Computed values

Task: estimate the DFT (r2SCAN) result for Ba6Ge2F [P21/c].
Answer: EFG tensor eigenvalue V_zz for Ge 4.74 ×10²¹ V/m², Ge quadrupolar asymmetry parameter η_Q 0.85, absolute value of eQV_zz/h at the germanium nucleus 22.5 MHz, highest-frequency Ge NQR line 3.52 MHz, EFG tensor eigenvalue V_zz for F 0.68 ×10²¹ V/m² and F quadrupolar asymmetry parameter η_Q 0.96

Task: estimate the DFT (r2SCAN) result for the Hf-V-Al compound Hf2VAl3 [R-3m].
Answer: EFG tensor eigenvalue V_zz for Hf 6.74 ×10²¹ V/m², Hf quadrupolar asymmetry parameter η_Q 0.00, absolute value of eQV_zz/h at the hafnium nucleus 549 MHz, highest-frequency Hf NQR line 118 MHz, EFG tensor eigenvalue V_zz for V 2.67 ×10²¹ V/m² and V quadrupolar asymmetry parameter η_Q 0.00

Q: What does r2SCAN+rVV10 give for C2H2AgClN2S2 [P2_12_12_1]?
A: The EFG tensor eigenvalue V_zz for Ag is -3.63 ×10²¹ V/m², the Ag quadrupolar asymmetry parameter η_Q is 0.71, the EFG tensor eigenvalue V_zz for Cl is -3.63 ×10²¹ V/m², the Cl quadrupolar asymmetry parameter η_Q is 0.43, the absolute value of eQV_zz/h at the chlorine nucleus is 7.16 MHz and the highest-frequency Cl NQR line is 3.69 MHz.

Task: estimate the DFT (r2SCAN) result for AcPdSbH [P3m1].
Answer: EFG tensor eigenvalue V_zz for Ac 5.79 ×10²¹ V/m², Ac quadrupolar asymmetry parameter η_Q 0.00, EFG tensor eigenvalue V_zz for Pd 3.06 ×10²¹ V/m², Pd quadrupolar asymmetry parameter η_Q 0.00, absolute value of eQV_zz/h at the palladium nucleus 48.8 MHz and highest-frequency Pd NQR line 14.6 MHz

Task: estimate the r2SCAN+rVV10 result for Ag3SeAt [P2_1].
Answer: EFG tensor eigenvalue V_zz for Se -9.13 ×10²¹ V/m², Se quadrupolar asymmetry parameter η_Q 0.56, EFG tensor eigenvalue V_zz for At 20.3 ×10²¹ V/m² and At quadrupolar asymmetry parameter η_Q 0.77

Q: What does DFT (r2SCAN) give for KFeUS3 [Cmcm]?
A: The EFG tensor eigenvalue V_zz for K is -0.66 ×10²¹ V/m², the K quadrupolar asymmetry parameter η_Q is 0.28, the absolute value of eQV_zz/h at the potassium nucleus is 0.960 MHz, the highest-frequency K NQR line is 0.486 MHz, the EFG tensor eigenvalue V_zz for Fe is -1.82 ×10²¹ V/m² and the Fe quadrupolar asymmetry parameter η_Q is 0.96.

Q: What does r2SCAN+rVV10 give for TlGeAsO4 [P2_1/m]?
A: The EFG tensor eigenvalue V_zz for Tl is -12.6 ×10²¹ V/m², the Tl quadrupolar asymmetry parameter η_Q is 0.94, the EFG tensor eigenvalue V_zz for Ge is -10.8 ×10²¹ V/m², the Ge quadrupolar asymmetry parameter η_Q is 0.12, the absolute value of eQV_zz/h at the germanium nucleus is 51.0 MHz and the highest-frequency Ge NQR line is 8.49 MHz.

Task: estimate the DFT (r2SCAN) result for the calcium platinum silicide Ca3Pt6Si2 [Im-3m].
Answer: EFG tensor eigenvalue V_zz for Ca 4.34 ×10²¹ V/m², Ca quadrupolar asymmetry parameter η_Q 0.00, absolute value of eQV_zz/h at the calcium nucleus 4.28 MHz, highest-frequency Ca NQR line 0.917 MHz, EFG tensor eigenvalue V_zz for Si 3.88 ×10²¹ V/m² and Si quadrupolar asymmetry parameter η_Q 0.00

Task: estimate the DFT (r2SCAN) result for ZnGaAlS4 [I-4].
Answer: EFG tensor eigenvalue V_zz for S -8.89 ×10²¹ V/m², S quadrupolar asymmetry parameter η_Q 0.56, absolute value of eQV_zz/h at the sulfur nucleus 14.9 MHz and highest-frequency S NQR line 7.83 MHz

Q: What does DFT (r2SCAN) give for the Sc-Mg-Zr compound Sc3Mg2Zr2 [Cmmm]?
A: The EFG tensor eigenvalue V_zz for Mg is -1.12 ×10²¹ V/m², the Mg quadrupolar asymmetry parameter η_Q is 0.56, the absolute value of eQV_zz/h at the magnesium nucleus is 5.37 MHz, the highest-frequency Mg NQR line is 1.53 MHz, the EFG tensor eigenvalue V_zz for Zr is 6.07 ×10²¹ V/m² and the Zr quadrupolar asymmetry parameter η_Q is 0.36.

Q: What does DFT (r2SCAN) give for the Y-Sc-Ru-Rh compound YScRuRh [P4mm]?
A: The EFG tensor eigenvalue V_zz for Y is -2.28 ×10²¹ V/m², the Y quadrupolar asymmetry parameter η_Q is 0.00, the EFG tensor eigenvalue V_zz for Sc is 0.77 ×10²¹ V/m², the Sc quadrupolar asymmetry parameter η_Q is 0.00, the absolute value of eQV_zz/h at the scandium nucleus is 4.09 MHz and the highest-frequency Sc NQR line is 0.877 MHz.

Task: estimate the r2SCAN+rVV10 result for K2UOS3 [Immm].
Answer: EFG tensor eigenvalue V_zz for O -2.07 ×10²¹ V/m², O quadrupolar asymmetry parameter η_Q 0.84, absolute value of eQV_zz/h at the oxygen nucleus 1.28 MHz and highest-frequency O NQR line 0.348 MHz